Simulation summary

Q: What does r2SCAN+D3(BJ) give for Bi₂Sb₂S₂Te₃Se (Cm)?
A: The Γ-point frequency of the computational cell's topmost phonon branch is 226.8 cm^-1 and the mixing enthalpy with respect to Cm BiSbSTe₂ and Cm BiSbSSe₂ is 15.67 meV atom⁻¹.

Q: What does r2SCAN give for RbKSrCaSb2 (Pmm2)?
A: The Γ-point frequency of the computational cell's topmost phonon branch is 193.1 cm^-1 and the mixing enthalpy with respect to P4mm RbKCa₂Sb₂ and P4mm RbKSr₂Sb₂ is 10.68 meV atom⁻¹.

Q: What does HSE06 give for Ba₅PbSr₂Ta₄O₁₈ (P6̄)?
A: The Γ-point frequency of the computational cell's topmost phonon branch is 824.7 cm^-1.

Task: estimate the SevenNet-0 (machine-learned potential) result for V₃Mn₆Zn₂Cd (Cmmm) (remark: doubtful: it relaxed to a cell whose proportions differ from the given one's by over 8%).
Answer: Γ-point frequency of the computational cell's topmost phonon branch 261.4 cm^-1 and mixing enthalpy with respect to P4/mmm VMn₂Zn and P4/mmm VMn₂Cd 23.90 meV atom⁻¹

Task: estimate the r2SCAN result for Al₂In₂SnO₈ (C2/m).
Answer: Γ-point frequency of the computational cell's topmost phonon branch 850.4 cm^-1 and mixing enthalpy with respect to C2/m In₄SnO₈ and C2/m Al₄SnO₈ -34.60 meV atom⁻¹

Q: What does PET-OMat-S (machine-learned potential) give for FePtNi₄ (P2/m)?
A: The Γ-point frequency of the computational cell's topmost phonon branch is 270.3 cm^-1.

Task: estimate the HSE06 result for KRhTe2 (C2/m).
Answer: Γ-point frequency of the computational cell's topmost phonon branch 208.9 cm^-1

Task: estimate the PET-MAD-S 1.6 (machine-learned potential) result for AgCNTe (Cm).
Answer: Γ-point frequency of the computational cell's topmost phonon branch 2179 cm^-1

Q: What does HSE06 give for Pb₂OFBr (Cmme)?
A: The Γ-point frequency of the computational cell's topmost phonon branch is 441.1 cm^-1.

Q: What does PET-OMat-S (machine-learned potential) give for LaRu₂Ge₂N (Fmmm)?
A: The Γ-point frequency of the computational cell's topmost phonon branch is 771.7 cm^-1.

Q: What does LDA give for I₂Cl (C2)?
A: The Γ-point frequency of the computational cell's topmost phonon branch is 247.5 cm^-1.

Task: estimate the r2SCAN result for MgVO2 (C2/m) (+2% uniaxial strain along [100]).
Answer: Γ-point frequency of the computational cell's topmost phonon branch 564.0 cm^-1, maximum site-projected spin moment 2.301 Bohr magnetons, strain energy 3.036 meV atom⁻¹ and uniaxial stress (tension positive) 5.032 GPa

Task: estimate the MACE-MPA-0 (machine-learned potential) result for AlIn₃NP₂As (Pm).
Answer: Γ-point frequency of the computational cell's topmost phonon branch 476.8 cm^-1 and mixing enthalpy with respect to Pm Al₄NP₂As and Pm In₄NP₂As 56.39 meV atom⁻¹

Q: What does MACE-MPA-0 (machine-learned potential) give for CaPAs (P2₁/m)?
A: The Γ-point frequency of the computational cell's topmost phonon branch is 319.5 cm^-1.

Task: estimate the r2SCAN result for MnPtF₆ (R3̄) (uniaxial [112̄0] strain of +3%, laterally clamped).
Answer: Γ-point frequency of the computational cell's topmost phonon branch 586.1 cm^-1, maximum site-projected spin moment 4.241 Bohr magnetons, strain energy 1.651 meV atom⁻¹ and uniaxial stress (tension positive) 1.301 GPa

Task: estimate the HSE06 result for LaScO₄ (Cm).
Answer: Γ-point frequency of the computational cell's topmost phonon branch 936.8 cm^-1

Task: estimate the HSE06 result for Sb₂Ti₄O₁₁ (C2/m).
Answer: Γ-point frequency of the computational cell's topmost phonon branch 946.8 cm^-1

Q: What does SevenNet-0 (machine-learned potential) give for TaVSi₂P₂ (P4mm)?
A: The Γ-point frequency of the computational cell's topmost phonon branch is 451.7 cm^-1.

Q: What does HSE06 give for BaPb₂V₆O₁₈ (C2)?
A: The Γ-point frequency of the computational cell's topmost phonon branch is 1022 cm^-1.

Q: What does r2SCAN give for Ta₃Nb₃As₃Sb₂P (C2)?
A: The Γ-point frequency of the computational cell's topmost phonon branch is 347.7 cm^-1 and the mixing enthalpy with respect to Imm2 TaNbAsP and Imm2 TaNbAsSb is 39.77 meV atom⁻¹.

Task: estimate the SevenNet-0 (machine-learned potential) result for VCr₃ (Immm).
Answer: Γ-point frequency of the computational cell's topmost phonon branch 233.2 cm^-1

Task: estimate the r2SCAN result for Sn2PbSi5 (Cm).
Answer: Γ-point frequency of the computational cell's topmost phonon branch 482.5 cm^-1 and mixing enthalpy with respect to Cm Sn₃Si₅ and Cm Pb₃Si₅ 4.248 meV atom⁻¹

Q: What does HSE06 give for Cs₂CoCl₆ (Fm3̄m) (remark: doubtful: the cells may be in different spin or electronic states, so their differences needn't come from the stated change)?
A: The Γ-point frequency of the computational cell's topmost phonon branch is 340.0 cm^-1.

Q: What does HSE06 give for Ga2AlAsSe2S (Cm)?
A: The Γ-point frequency of the computational cell's topmost phonon branch is 500.7 cm^-1 and the mixing enthalpy with respect to Cm Ga₂AlAsSe₃ and Cm Ga₂AlAsS₃ is -8.712 meV atom⁻¹.